DFT results

| Formula | Symmetry | System | Functional | Typical distance from Ag to the nearest Ag [Å] | Typical distance from Ag to the nearest Cu [Å] | Typical distance from Ag to the nearest Al [Å] | Typical distance from Cu to the nearest Cu [Å] | Typical distance from Cu to the nearest Al [Å] | Typical distance from Al to the nearest Al [Å] |
|---|---|---|---|---|---|---|---|---|---|
| CuAl2 | I4/mcm, tetragonal | silver atoms randomly occupying aluminum lattice sites, 2.9 per 100 lattice sites, or 4% of the Al sites | PBEsol | 4.91 | 2.67 | 2.67 | 2.39 | 2.54 | 2.71 |